DFT results

[HSE06+D3(BJ)] near-interface hydrogen interstitial in a-SiO₂/ML-MoS₂, 0.4 Å into the monolayer MoS2 from interface 1, bonded to 1 O at charge +1, bonded to 1 S at charge -1 (remark: one site in one model; a metastable level; this method missed its lab check): optical charge transition level from 0 to -1 with respect to the VBM of single-layer MoS₂, positive upward = 2.10 eV, structural relaxation energy after vertical charging, q = 0 to q = -1 = 0.30 eV, optical charge transition level from -1 to 0 with respect to the VBM of single-layer MoS₂, positive upward = 1.57 eV, structural relaxation energy after vertical charging, q = -1 to q = 0 = 0.23 eV, ΔQ = (Σ mi ΔR_i²)^½ between charge states 0 and -1 = 3.3 amu^½ Å
[r2SCAN] Sn at the (11-23)[1-100] symmetric tilt grain boundary in hcp Ru, most stable site, one solute atom per 0.83 nm²: nearest Ru neighbor distance of the Sn solute = 2.71 Å, QTAIM charge of the Sn solute = 0.60 e, Voronoi cell volume of the Sn solute = 16.4 Å^3